First-principles data

HSE run on 4H-silicon carbide, Ir_{Si} center, 4H polytype, charge -2, spin 3/2, on the hexagonal site of Si, about C3v symmetry, nucleus: Ir with 4 C at 2.06 to 2.08 Å, part of the defect and with the most spin (remark: transition-metal guests' couplings missed their lab check; much of the isotropic part may be the PAW potential's error; the PAW potential made test molecules' isotropic parts too large; the orbital term is left out, and may be large; the isotropic part lacks core polarization; in a test radical the isotropic part was over 25% off the all-electron value) finished: principal value of A(¹⁹³Ir) with the smallest absolute value = -27.8 MHz, intermediate-magnitude principal value of the ¹⁹³Ir hyperfine tensor = -27.8 MHz, ¹⁹³Ir A-tensor principal component of greatest magnitude = -30.2 MHz